CoCp(CO)2 adsorbed on a free monolayer of MoS2, molecular adsorption, coverage 0.72 nm⁻² by r2SCAN+rVV10 => minimum non-bonding separation of adsorbate Co from surface S 3.88 Å, largest Δr(Co–C) upon adsorption 0.043 Å, maximum adsorption-induced C–C bond length change 0.024 Å